First-principles data

| Crystal | Case | expt. | Theory | Calculated band gap E_g [eV] |
|---|---|---|---|---|
| corundum-type indium(III) sulfide | -3% biaxial strain in the (11-20) plane, other dimensions held | unstrained In2S3 (I41/amd): band gap 2.1 eV | r²SCANh | 2.1 |